Computed values

the first transition state in the aqueous cleavage of the Ga-N bond of [Ga(OH)3-NH2]⁻ (a cluster model of GaN in an alkali) by F⁻, 3 further explicit waters, etchant at 1 mol/L, a path on which the metal first binds the new group; at this point: Ga-F forms by B3LYP-D4/C-PCM (remark: continuum solvation is poor at so high a charge) -> gallium–fluorine separation along the forming bond 2.344 Å